| crystal | case | method | remark | result |
|---|---|---|---|---|
| disordered RuO2 layer on Ru(0001), with 3.8 OH per nm² (a model of ruthenium's native oxide) | reaction O-H* + HfCl4 → O-HfCl3* + HCl at a full inhibitor layer of (dimethylamino)trimethylsilane (bound by SiMe3(NMe2) + H* → SiC3H9* + C2H7N; 2.5 per nm²), 1.57 nm² cell | r2SCAN+rVV10 | one patch of a glass that a learned potential made; other bonds change too; the inhibitors move aside, over an unknown barrier | Bader charge on the reacting H atom in the transition state 0.43 e; Bader charge on the reacting Hf atom in the transition state 2.57 e; Bader charge on the reacting Cl atom in the transition state -0.41 e |
| H-terminated GaN(0001) | reaction GaCl3(g) + H* → GaCl2* + HCl(g) (exchange with a surface group; the molecule's Cl atom bonds to the surface group's H atom, and the rest of the molecule stays on the surface) at a surface Ga atom, H on 3 of every 4 surface atoms, 1.05 nm² slab cell | r2SCAN+rVV10 | - | Bader charge on the reacting H atom in the transition state -0.05 e; Bader charge on the reacting Cl atom in the transition state -0.49 e |
| amorphous TiO2 with 4.1 OH per nm² | reaction C5H13O3Si* + H* → C5H14O3Si at a full inhibitor layer of trimethoxy(propyl)silane (bound by Si(nPr)(OMe)3 + H* → SiC5H13O2* + CH4O; 2.0 per nm²), 1.46 nm² cell | r2SCAN+rVV10 | one patch of a glass that a learned potential made | Bader charge on the reacting H atom in the transition state 0.65 e |
| AlN(0001), with NH2 on three in four of the top Al atoms and NH3 on the rest | reaction N-H* + Hf(OiPr)4 → N-Hf(OiPr)3* + iPrOH (Hf(OiPr)4 = tetraisopropoxohafnium), 1.00 nm² cell | r2SCAN+rVV10 | crowded by its periodic images; the polar slab has an unscreened field | Bader charge on the reacting H atom in the transition state 0.62 e; Bader charge on the reacting Hf atom in the transition state 2.67 e; Bader charge on the reacting O atom in the transition state -1.24 e |
| β-Si3N4(0001) with 6.0 NH2 and 6.0 NH per nm² | reaction N-H* + Hf(NEtMe)4 → N-Hf(NEtMe)3* + HNEtMe (first ligand exchange), 1.50 nm² cell | r2SCAN+rVV10 | - | Bader charge on the reacting H atom in the transition state 0.46 e; Bader charge on the reacting Hf atom in the transition state 2.47 e |
| amorphous HfO2 surface bearing 6.7 OH groups per nm² | reaction Hf(NMe2)4 → HfC8H24N4(H)* (in which the surface's O-H bond parts, with what it took from the surface in brackets; Hf(NMe2)4 = tetrakis(dimethylamido)hafnium) at a full inhibitor layer of 2,2,6,6-tetramethyl-3,5-heptanedione (enol) (bound by Hthd + OH* → C11H19O2* + H2O; 1.7 per nm²), less one molecule per cell,, surface cell area 1.19 nm² | r2SCAN+rVV10 | one patch of a glass that a learned potential made | Bader charge on the reacting H atom in the transition state 0.56 e |
| pristine Mo(110) | reaction C6H13* → C6H12 + H* at a full inhibitor layer of hexanethiol (bound by HexSH → C6H13* + S* + ½ H2; 2.6 per nm²), surface cell area 1.54 nm² | r2SCAN+rVV10 | - | Bader charge on the reacting H atom in the transition state -0.24 e |
| pristine Ru(0001) | reaction [C5H6O2]H* + Hf(OtBu)4 → [C5H6O2]Hf(OtBu)3* + tBuOH (Hf(OtBu)4 = tetrakis(tert-butoxo)hafnium) at a full inhibitor layer of acetylacetone (enol) (bound by Hacac → C5H7O2* + ½ H2; 2.5 per nm²), less one molecule per cell,, surface cell area 1.57 nm² | r2SCAN+rVV10 | an unconfirmed saddle | Bader charge on the reacting H atom in the transition state 0.66 e; Bader charge on the reacting Hf atom in the transition state 2.64 e |
| pristine W(110) | reaction PhCOOH → C7H5O2* + H* (by O-H scission; PhCOOH = benzoic acid), surface cell area 1.13 nm² | r2SCAN+rVV10 | - | Bader charge on the reacting H atom in the transition state 0.17 e |
| methyl-functionalized amorphous SiO2 (model of SiOCH) with 2.8 Si-CH3/nm² and 1.4 OH/nm² | reaction O-H* + WCl5 → O-WCl4* + HCl, surface cell area 1.45 nm² | r2SCAN+rVV10 | one patch of a glass that a learned potential made; the slab may have a lower form | Bader charge on the reacting H atom in the transition state 0.52 e; Bader charge on the reacting W atom in the transition state 2.39 e; Bader charge on the reacting Cl atom in the transition state -0.49 e |
| H-covered diamond(001)-2×1 | reaction CH3(g) + H* → CH4(g) (abstraction by a radical) at a surface C atom, 1.01 nm² supercell | r2SCAN+rVV10 | - | Bader charge on the reacting H atom in the transition state 0.15 e |
| amorphous Al2O3 surface bearing 7.2 OH groups per nm² | reaction O-H* + RuCp2 → O-Ru(C5H5)* + CpH (RuCp2 = bis(cyclopentadienyl)ruthenium), surface cell area 1.11 nm² | r2SCAN+rVV10 | one patch of a glass that a learned potential made; the slab has a lower form | Bader charge on the reacting H atom in the transition state 0.17 e; Bader charge on the reacting Ru atom in the transition state 0.79 e |
| hydroxylated monoclinic ZrO2(-111), with 4.5 bridging OH per nm² | reaction [C4H8O]H* + MoO2Cl2 → [C4H8O]MoOCl2(OH)* at a full inhibitor layer of butanal (bound by butanal + H* → C4H9O*; 3.0 per nm²), less one molecule per cell,, 1.33 nm² cell | r2SCAN+rVV10 | - | Bader charge on the reacting H atom in the transition state 0.63 e; Bader charge on the reacting Mo atom in the transition state 2.60 e |
| hydroxylated ZnO (wurtzite) (0001), 5.6 bridging OH/nm^2 | reaction O-H* + WF6 → O-WF5* + HF (first ligand exchange), 1.08 nm² supercell | r2SCAN+rVV10 | the polar slab has an unscreened field | Bader charge on the reacting H atom in the transition state 0.66 e; Bader charge on the reacting W atom in the transition state 3.37 e; Bader charge on the reacting F atom in the transition state -0.72 e |
| H-covered Cu(100) (1.0 H atoms per nm² on the terrace) | etch step *Cu + *H → CuH(g) (the Cu is an adatom, and takes H from the terrace), 1.01 nm² supercell | r2SCAN+rVV10 | - | Bader charge on the reacting H atom in the transition state -0.28 e |
| amorphous MoO3 with 4.1 OH per nm² (a model of molybdenum's native oxide) | reaction O-H* + HfCl4 → O-HfCl3* + HCl at a full inhibitor layer of (dimethylamino)trimethylsilane (bound by SiMe3(NMe2) + H* → SiC3H9* + C2H7N; 2.7 per nm²), less one molecule per cell,, 1.46 nm² cell | r2SCAN+rVV10 | a surface atom is drawn up, over an unknown barrier; an unconfirmed saddle; one patch of a glass that a learned potential made | Bader charge on the reacting H atom in the transition state 0.40 e; Bader charge on the reacting Hf atom in the transition state 2.53 e; Bader charge on the reacting Cl atom in the transition state -0.37 e |
| 4H-SiC (0001) surface with all dangling bonds capped by H | reaction SiH2Cl2(g) + H* → SiH2Cl* + HCl(g) (exchange with a surface group; the two bonds swap partners) at a surface Si atom, 0.98 nm² supercell | r2SCAN+rVV10 | - | Bader charge on the reacting H atom in the transition state -0.34 e; Bader charge on the reacting Cl atom in the transition state -0.51 e |
| bare TiO2-terminated tetragonal SrTiO3(001) | etch step *OH + *OH → *O + H2O(g) (H2O forming from OH and a neighbouring OH; once the site has reacted with 2 HF), 1.21 nm² supercell | r2SCAN+rVV10 | - | Bader charge on the reacting H atom in the transition state 0.62 e |